[DFT-r2SCAN] yttrium copper sulfide YCuS2 (P3m1, #156), (0001) face (remark: may be polar): surface energy = 0.5 J/m2